Computed values

Compound  Symmetry  System  Theory  Result
GaCu2InO4  C2/m  -  LDA  conduction-band effective mass 0.45 mₑ
alpha-B  R-3m  -3% uniaxial strain along [1-100]  GGA-PBEsol  avg. transverse strain ε$_T$ 0.584 %